{"formula": "MgZr2Sn", "sg": "I4/mmm, #139", "case": "neutral Mg on the Sn site (MgSn), simulation box of 36 atoms", "xc": "HSEsol", "DOS near EF (about ±0.4 eV) [states/eV per atom]": 0.579}
{"formula": "Si6C", "sg": "R3m, #160", "case": "neutral Si on the C site (SiC) (site 1 of 2), simulation box of 42 atoms", "xc": "DFT (PBEsol)", "DOS near EF (about ±0.4 eV) [states/eV per atom]": 0.113}
{"formula": "AuGa2Se4", "sg": "P-42m, #111", "case": "neutral Au vacancy (VAu), simulation box of 28 atoms", "xc": "DFT (r2SCAN)", "DOS near EF (about ±0.4 eV) [states/eV per atom]": 0.228}
{"formula": "SrMgSn (010) surface", "sg": "Pnma, #62", "case": "4.9 Å thick film", "xc": "DFT (PBEsol)", "workfunction [eV]": 2.98}